Computed values

Crystal	Case	Method	Remark	Gallium-71 quadrupolar coupling C_Q [MHz]
InGaZnO4 (amorphous)	Ga atom (bonded to 4 O; 3.40 Å from the defect) at an O vacancy holding two H (charge 0; as two H on metals; the missing O was bonded to 2 In, 1 Ga and 1 Zn; nearest metals In at 2.1 Å, Zn at 2.2 Å, Ga at 2.3 Å, In at 2.6 Å and Zn at 3.0 Å)	HSE06 on r2SCAN geometries	such values missed their lab check; a learned potential made the glass; the sign means little, as η is near 1	22.6